With r²SCAN ΔSCF on r²SCAN+rVV10 geometries, we obtain for a surface Hf atom (bonded to 3 O and 4 F, and to O of the adsorbate; 2.1 Å below the adsorbate-free surface's top heavy atom) beside intact adsorbed CoCp(CO)2 on fluorinated monoclinic HfO2(-111), with 18.3 F per nm² (coverage 0.76 per nm²) (remark: its lab check passed, but had no case like this; the surface is metastable, as it has a lower form; a bond of the surface opens; less sure, as electrons probably drifted into a level that the hole pulls down; less sure for a transition metal in a compound) a Hf 4f7/2 CLS relative to the substrate component of 0.63 eV and a final-state (screening) contribution to the Hf 4f7/2 binding energy shift from the substrate line of -0.11 eV.